First-principles data

[r²SCAN+rVV10] body-centered tetragonal In(001)/cubic Rb2PtCl6(100) stack, fit 3 (remark: this method failed a lab check: work of separation): work of separation (WoS) = 0.180 J m⁻²
[r²SCAN+rVV10] hexagonal Sm(0001)/4H SiC(0001)A stack (remark: this method failed a lab check: work of separation): work of separation (WoS) = 4.48 J m⁻²
[r²SCAN+rVV10] cubic CaO(100)/rhombohedral SrZrN2(10-14) stack: work of separation (WoS) = 1.83 J m⁻², minimum interfacial distance = 2.40 Å, interface dipole potential = -0.479 eV
[r²SCAN+rVV10] rhombohedral KLaO2(0001)/anti-Ruddlesden-Popper Ca4P2O(001) stack, fit 2: work of separation (WoS) = 0.213 J m⁻², minimum interfacial distance = 3.33 Å, interface dipole potential = -0.692 eV
[r²SCAN+rVV10] Fm-3m BaSe(100) on Fm-3m PbTe(100), fit 2: work of separation (WoS) = 0.411 J m⁻², minimum interfacial distance = 3.00 Å, interface dipole potential = -0.754 eV
[r²SCAN+rVV10] cubic In2O3(100)/HfO2(001) [Pbca] stack: work of separation (WoS) = 1.76 J m⁻², minimum interfacial distance = 2.04 Å, interface dipole potential = -0.268 eV
[r²SCAN+rVV10] spinel MgIn2S4(100)/kesterite Cu2ZnSnS4(001) stack: work of separation (WoS) = 0.735 J m⁻², minimum interfacial distance = 2.21 Å
[r²SCAN+rVV10] trigonal MgBr2(0001)/hexagonal TlInS2(10-14) stack, fit 2: work of separation (WoS) = 0.133 J m⁻², minimum interfacial distance = 3.45 Å, interface dipole potential = -0.240 eV
[r²SCAN+rVV10] fcc Cu(100)/orthorhombic ZnSiN2(010) stack (remark: this method failed a lab check: work of separation): work of separation (WoS) = 2.06 J m⁻²
[r²SCAN+rVV10] cubic TiC(100)/C15 NdMg2(111) stack, fit 2: work of separation (WoS) = 2.25 J m⁻², minimum interfacial distance = 2.25 Å, contact potential difference = 1.38 eV
[r²SCAN+rVV10] hexagonal Ti(0001)/cubic C(100) stack, fit 4 (remark: this method failed a lab check: work of separation): work of separation (WoS) = 5.87 J m⁻²
[r²SCAN+rVV10] cubic RbBr(100)/orthorhombic Si2CN4(100) stack: work of separation (WoS) = 0.370 J m⁻², minimum interfacial distance = 2.37 Å, interface dipole potential = -0.735 eV
[r²SCAN+rVV10] fcc Au(111)/zinc-blende BeTe(111)A stack, fit 4 (remark: this method failed a lab check: work of separation): work of separation (WoS) = 1.36 J m⁻²
[r²SCAN+rVV10] P63mc GaN(10-10) on Pna21 ZnSiN2(100): work of separation (WoS) = 4.36 J m⁻², minimum interfacial distance = 1.78 Å, interface dipole potential = -0.0558 eV
[r²SCAN+rVV10] β-Mo2N(001)/tetragonal SrO2(001) stack (remark: this method failed a lab check: work of separation): work of separation (WoS) = 4.23 J m⁻²
[r²SCAN+rVV10] tetragonal CuInS2(110)/perovskite YScO3(100) stack: work of separation (WoS) = 1.13 J m⁻², minimum interfacial distance = 2.07 Å, interface dipole potential = 1.32 eV